Computed values

Task: estimate the r2SCAN+rVV10 result for a surface Al atom (bonded to 9 Al, and to O of the adsorbate; 0.2 Å above the adsorbate-free surface's top heavy atom) beside the adsorbed product of the step MoO2Cl2 → MoO2Cl* + Cl* on clean Al(111) surface (coverage 0.91 per nm²) (remark: not fully relaxed in its magnetic state; the product may have lower forms).
Answer: shortest Al–Al bond 2.75 Å, longest Al–Al bond length 3.02 Å and aluminum–oxygen bond distance to the adsorbate 1.82 Å